DFT results

formula & system & method & remark & result \\
\hline
clean GaN(10$\bar{1}$0) surface & surface Ga atom (bonded to 3 N, and to Cl of the adsorbate; 0.1 Å below the adsorbate-free surface's top heavy atom) beside reacted AlMe2Cl (split into CH3AlCl (on Ga and N) and CH3 (on Ga)), adsorbed at a surface density of 1.01 × 10¹⁴ per cm² & PBEsol ΔSCF on r2SCAN+rVV10 geometries & its lab check passed, but had no case like this; other products may be lower & gallium 2p3/2 core-electron binding energy shift (ΔCEBE) from the same level in the substrate 0.47 eV \\
bare (010) face of beta-Ga$_{2}$O$_{3}$ & surface Ga atom (bonded to 3 O, and to Cl of the adsorbate; 0.1 Å below the adsorbate-free surface's top heavy atom; one of 4 alike) beside reacted Si2Cl6 (split into Cl4Si2 (on O) and 2 × Cl (on Ga)), adsorbed at a surface density of 0.73 × 10¹⁴ per cm² & HSE06 ΔSCF on r2SCAN+rVV10 geometries & its lab check passed, but had no case like this; the surface is metastable, as it has a lower form; other products may be lower & gallium 2p3/2 core-electron binding energy shift (ΔCEBE) from the same level in the substrate 0.32 eV \\
a-InGaZnO$_{4}$ functionalized with OH at 6.9 groups/nm² & Ga atom (in C2H5Ga; bonded to C, and to 3 O of the surface) of the adsorbed product of the step O-H* + O-GaEt2* → (O)2GaEt* + C2H6 (earlier: GaEt3 binds at O-H and loses Et as C2H6), adsorbed at a surface density of 0.86 × 10¹⁴ per cm² & r2SCAN ΔSCF on r2SCAN+rVV10 geometries & not checked against measurements; one small patch, and a learned potential made the glass; the surface is metastable, as it has a lower form; the product may have lower forms & ΔE$_{B}$ Ga 2p3/2 relative to GaEt3 in the gas phase, Ga with 3 C neighbours -0.66 eV; initial-state part of the Ga 2p3/2 shift (relative to Ga bonded to 3 C in gaseous GaEt3) 0.03 eV; final-state (screening) part of the Ga 2p3/2 shift (relative to Ga bonded to 3 C in gaseous GaEt3) -0.69 eV \\